{"compound": "initially clean Rh(111) after adsorption of 12.1 Cl atoms per nm²", "system": "0.75 nm² supercell", "method": "r2SCAN+rVV10", "remark": "a rebuilt layer, which a real surface needn't reach; from a provisional projection; r2SCAN+rVV10's magnetism here may be an artefact", "average back-bond ICOHP to Rh before surface modification (bonds that stay intact, surface Rh that receives 1 added Cl) [eV]": -1.27, "final-state average ICOHP of the unbroken back bonds to Rh of surface Rh atoms having 1 added Cl neighbors [eV]": -1.22}